Computed values

We ran HSE06 hybrid DFT on Ag3NbMg2 in P4/mmm, #123 and found that its bulk modulus is 87 GPa.
When LaCoPoO6 in P312 is calculated with PET-MAD-S 1.6 (machine-learned potential), the bulk modulus is 137 GPa.
We ran DFT (PBEsol) on Mo2NbTa in Fm-3m, #225 and found that its bulk modulus is 241 GPa.
When Mg2Zn3STe4 in R3m is calculated with PET-MAD-S 1.6 (machine-learned potential), the bulk modulus is 44 GPa.
We ran MACE-MPA-0 (machine-learned potential) on Al2GaScN4 in P-42m, #111 and found that its bulk modulus is 174 GPa.
We ran MACE-MPA-0 (machine-learned potential) on InCa2SbO6 in C2/m, #12 and found that its bulk modulus is 136 GPa.
When ZrY2Mg3 in P4/mmm, #123 is calculated with PET-OMAD-S (machine-learned potential), the bulk modulus is 47 GPa.
When CaRh3InGe in P-6m2 is calculated with DFT (PBEsol), the bulk modulus is 131 GPa.
We ran SevenNet-0 (machine-learned potential) on Pt6TiZn in P4/mmm, #123 and found that its bulk modulus is 209 GPa.
We ran PET-OMAD-S (machine-learned potential) on In2GaN2As in P3m1 and found that its bulk modulus is 90 GPa.
We ran DFT (PBEsol) on ZnPtTiMg in F-43m, #216 and found that its bulk modulus is 134 GPa.
We ran HSE06 hybrid DFT on ZnAuSrSi2 in I-4m2, #119 and found that its bulk modulus is 82 GPa.
When AuBa2As in Fm-3m, #225 is calculated with r2SCAN meta-GGA, the bulk modulus is 39 GPa.
When AgLi2PSe3S in Cm, #8 is calculated with DFT (PBEsol), the bulk modulus is 35 GPa.
We ran r2SCAN meta-GGA on 3R-InAgO2 and found that its bulk modulus is 127 GPa.
When Y2CS in R3m, #160 is calculated with DFT (PBEsol), the bulk modulus is 111 GPa.